(0001) surface of β-Si3N4 terminated by NH2 (6.0 nm⁻²) and NH (6.0 nm⁻²), etch step (*N)2SiF2 + HCl(g) + NH3(g) → (*N)SiClF2 + *NH + NH3(g) (HCl breaking the Si-N back bond, with NH3 as the proton's relay; once the site has reacted with 1 HF; the site also has a dative bond to *NH2), 1.50 nm² cell by r2SCAN+rVV10 (remark: not checked against measurements; other bonds change too) -> reaction energy (from the separated reactants to the separated products) -0.59 eV, reaction energy (from the separated reactants to the separated products, at the best site found) -1.04 eV, reaction energy (from the separated reactants to the adsorbed products, before desorption) -0.59 eV
the reaction Rh(C2H4)2(acac)* + H* → Rh(C2H4)2* + Hacac* on Rh(100), Hacac: acetylacetone (enol), acac: acetylacetonate by RPBE//rev-vdW-DF2 (remark: this method puts whole depositions too far uphill) -> reaction energy (each species adsorbed separately) -0.91 eV
reaction SiH4* → SiH3* + H* on Ni-terminated δ-Ni2Si(100) (axes b < a < c) precovered with 2.9 PF3 per nm², 1.05 nm² cell by rev-vdW-DF2 (remark: not checked against measurements; the layer rearranges into a higher form than its reference, and a lower one may exist) -> reaction energy (each species adsorbed separately) -0.27 eV
reaction MoF5* + Si* → MoF4* + SiF* on Si-terminated Mo5Si3(110) by optB88-vdW//rev-vdW-DF2 (remark: this method puts whole depositions too far uphill) -> reaction energy (each species adsorbed separately) -0.71 eV
clean InAs(110) surface, reaction Bi (adatom) + As (top layer) → Bi (top layer) + As (adatom) (an adatom's exchange into the top layer), 1.57 nm² cell by r2SCAN+rVV10 (remark: not checked against measurements) -> reaction energy 0.70 eV
the reaction RuCp2* → Ru(Cp)* + (Cp)* on Al/Ru-terminated RuAl(110) by optB88-vdW//rev-vdW-DF2 (remark: this method puts whole depositions too far uphill) -> reaction energy (each species adsorbed separately) -1.86 eV
F-terminated bixbyite Y2O3(111) (3.1 F nm⁻²), ligand transfer F* + SiHCl(CH3)2 → Cl* + SiHF(CH3)2, which hands Cl to a top Y atom (originally bonded to 3 O and 3 F), 1.94 nm² cell by RPBE//r2SCAN+rVV10 (remark: not checked against measurements) -> reaction energy (from the separated reactants to the separated products) -0.15 eV, reaction energy (from the separated reactants to the adsorbed products, before desorption) -0.12 eV, desorption energy of the gaseous product -0.03 eV
amorphous GeS2, reaction Ge-S + NH3 → Ge-NH2 + H-S of one molecule with one Ge-S bond, at one 2.21 Å bond picked as typical, with the attacked Ge bonded to 4 S, and the leaving S to 2 Ge at an angle of 99° to the bond by r2SCAN on r2SCAN+rVV10 geometries (remark: the same calculation in r2SCAN+rVV10 missed its lab check on reaction energies; a learned potential made the glass) -> reaction energy (from the free gas and the empty glass, negative if favourable) 0.73 eV